DFT results

Crystal  Symmetry  Theory  Volume [Å^3/atom]
HfAu2Al  Fm-3m  DFT-PBEsol  17.4